{"compound": "monoclinic HfO2", "system": "complex formed by Ca incorporated on the Hf sublattice and Zr incorporated on the Hf sublattice, charge -1, spin 1/2, about C1 symmetry, nucleus: O with 2 Hf at 2.04 to 2.12 Å, 1 O at 2.13 Å and 1 Ca at 2.36 Å, with the most spin", "method": "DFT-HSE06", "remark": "this charge is never the stable one", "principal component of A(¹⁷O) with the smallest absolute value [MHz]": 52.0, "¹⁷O HFC principal value A_ii (second largest in magnitude) [MHz]": 53.9, "¹⁷O HFC principal value A_ii (greatest in magnitude) [MHz]": -242, "core-polarisation term of the isotropic ¹⁷O HFCC [MHz]": 84.4}